Computed values

[r²SCAN] Ti3Ru4Zn (R-3m), (0001) surface, ending in half a plane of Zn over Ru: electron work function = 4.41 eV
[r²SCAN] (001)-oriented Ag3Sb surface (Pmm2), terminated by Sb over Ag: electron work function = 4.44 eV
[r²SCAN] (101)-oriented HoZn2 surface (Imma), terminated by Ho over Ho: electron work function = 2.93 eV
[r²SCAN] (001)-oriented Ba2Ca3Mg2 surface (Cmmm), terminated by half a plane of CaMg2 over Ba2Ca2: electron work function = 2.93 eV
[r²SCAN] Cu2TiAl (Fm-3m), (100) surface, ending in TiAl over 2 Cu: electron work function = 4.10 eV
[r²SCAN] padmaite (BiPdSe), (111) slab, terminated by half a plane of Se over Bi: electron work function = 4.78 eV
[r²SCAN] (001)-oriented CeErS3 surface (P21/m), terminated by Ce over S: electron work function = 3.61 eV
[r²SCAN+rVV10] (100)-oriented Bi4Sb3Te surface (Pm), terminated by 2 Bi over 2 Sb: electron work function = 3.91 eV
[r²SCAN] (100)-oriented TaNb5Sb2 surface (P-4m2), terminated by Nb over TaNbSb: electron work function = 3.59 eV
[r²SCAN] Nb2Ru (P-3m1), (0001) surface, ending in Nb over Ru, Nb and Nb: electron work function = 3.64 eV
[r²SCAN] La14MgIn (P4/mmm), (001) surface, ending in 4 La over La2MgIn: electron work function = 2.89 eV
[r²SCAN] (101)-oriented SrRuO3 surface (I4/mcm), terminated by SrO over O: electron work function = 2.77 eV [experiment: SrRuO3 (perovskite, Pnma): work function = 5.2 eV]